{"compound": "InGa3Al2N6", "space_group": "P3m1, No. 156", "system": "neutral Li at an interstitial site, 36-atom supercell, referenced to the pure elements", "method": "PBE", "remark": "doubtful: it includes the strain energy of another functional's geometry", "formation energy [eV]": 1.89}